DFT results

compound	space group	case	theory	largest shift of a host atom [Å]
GaAlNAs	P3m1, #156	V_{Ga}^0 center (4-fold site), 32-atom cell	GGA-PBE	0.403